Q: What does r²SCAN with HSE06's shift give for glassy Si21.4Al14.3O64.3 (remark: a learned potential made the glass)?
A: The theoretical Tauc gap is 6.40 eV and the refractive index at 633 nm is 1.509.